Simulation summary

N-decorated O vacancy near the interface of amorphous Al<sub>2</sub>O<sub>3</sub> on amorphous InGaZnO<sub>4</sub> (5.1 Å into the a-Al<sub>2</sub>O<sub>3</sub> from interface 2) was studied in TASK (remark: one site in one model; the glass itself may hold the carrier; the defect moves or rebonds away from this site; a nearby site is lower; a lower state of another sort isn't counted; includes a wider rearrangement of the stack; an unsure charge correction; the same calculation in HSE06 missed its lab check), where its transition level above valence band of amorphous InGaZnO4 (+5/+4) equals 0.61 eV.
substitutional N on an O site with added F near the amorphous SiO<sub>2</sub>/amorphous InGaZnO<sub>4</sub> interface (3.0 Å into the a-InGaZnO<sub>4</sub> from interface 1) was studied in r²SCAN (remark: one site in one model; one charge is only metastable; the glass itself may hold the carrier; includes a wider rearrangement of the stack; an unsure charge correction; its depth differs with its charge; the same calculation in HSE06 missed its lab check), where its transition level above valence band of amorphous InGaZnO4 (+6/+4) equals -0.78 eV and its transition level above valence band of amorphous InGaZnO4 (+4/-2) equals 1.63 eV.
substitutional C on an O site with added H near the amorphous HfO<sub>2</sub>/amorphous InGaZnO<sub>4</sub> interface (1.0 Å into the a-InGaZnO<sub>4</sub> from interface 2) was studied in r²SCAN (remark: one site in one model; one charge is only metastable; includes a wider rearrangement of the stack; the same calculation in HSE06 missed its lab check), where its transition level above valence band of amorphous InGaZnO4 (+3/+2) equals 2.62 eV.